Calculated properties

Cu (Fm-3m), Co-Mn pair (Co on Cu's site and Mn on Cu's site), 108-site supercell; r2SCAN; Co–Mn distance in the lowest-energy configuration found 2.56 angstrom